Compound, Space group, Functional, Remark, Energy of formation [eV per atom]
SrFePt, #74, GGA-PBE, doubtful: it includes the strain energy of another functional's geometry, -0.25